First-principles data

Within DFT-r2SCAN, a regular Si-Si bond with added H and OH near the interface of nitrided SiO2 on Si(001) (at a depth of 1.2 Å in the Si from interface 1) (remark: one site in one model; one charge is only metastable; a lower structure may be missing; its rebonding leaves an atom further out short of a bond; the defect moves or rebonds away from this site; the same calculation in HSE06 missed its lab check) is found to have a transition level above valence band of Si (0/-1) of 2.28 eV.